Task: estimate the DFT (LDA) result for substitutional Ag on the Pt site (4-fold site) in Sr₂IrPt₃Al₄ in C222, no. 21 (1 in 9).
Answer: density of states within about 0.4 eV of the Fermi level 0.507 states/eV per atom

Q: What does DFT-PBEsol give for Rh2PtCuAl8 in C222?
A: The density of states within about 0.4 eV of the Fermi level is 0.414 states/eV per atom.

Task: estimate the HSE12s result for a neutral In monovacancy in Nb₄InGaC₂ in P6̄m2, no. 187 (32-atom cell).
Answer: density of states within about 0.4 eV of the Fermi level 0.376 states/eV per atom

Task: estimate the DFT (r2SCAN) result for a neutral In monovacancy in InGa₃NAs₃ in Pm, no. 6 (32-atom cell).
Answer: density of states within about 0.4 eV of the Fermi level 0.230 states/eV per atom

Task: estimate the DFT-PBEsol result for a neutral Al monovacancy in YSc₂Al in P4/mmm, no. 123 (32-atom cell).
Answer: density of states within about 0.4 eV of the Fermi level 1.338 states/eV per atom

Task: estimate the DFT (r2SCAN) result for substitutional Sb on the Te site (site 2 of 2) in Pt₂SSe₂Te in Pm, no. 6 (1 in 4).
Answer: density of states within about 0.4 eV of the Fermi level 0.206 states/eV per atom

Q: What does DFT (LDA) give for neutral antisite Ca on the Zn sublattice (5-fold site) in Ca₂Au₄Zn₃Sn in P4̄m2, no. 115 (30-atom cell)?
A: The density of states within about 0.4 eV of the Fermi level is 0.388 states/eV per atom.

Task: estimate the r²SCAN+SOC result for C substituting for Se (site 1 of 4) in 4Hc-TaSe2 in P63mc (1 in 24).
Answer: density of states within about 0.4 eV of the Fermi level 0.550 states/eV per atom

Q: What does r²SCAN+rVV10 give for TiPtS₃Te in P3m1, no. 156?
A: The density of states within about 0.4 eV of the Fermi level is 0.455 states/eV per atom.

Q: What does r²SCAN+D3(BJ) give for HfZr2S2Te4 in Cm?
A: The density of states within about 0.4 eV of the Fermi level is 0.216 states/eV per atom.

Task: estimate the SG4 result for La₁₃Zn₂ in P1̄, no. 2.
Answer: density of states within about 0.4 eV of the Fermi level 1.456 states/eV per atom

Q: What does hybrid DFT (HSE06) give for TiW₂NbO₈ in Cmm2, no. 35?
A: The density of states within about 0.4 eV of the Fermi level is 0.246 states/eV per atom.